Within VASP (PBE), solute Pb in host Ag (T = 415 °C, −0.5 GPa applied) (remark: positive pressure is hydrostatic tension) is found to have an exchange barrier of 0.298 eV, an attempt frequency of 1.41 THz, an activation energy of the solute's diffusion of 1.25 eV and a log10 of the solute's D in cm²/s of -11.10.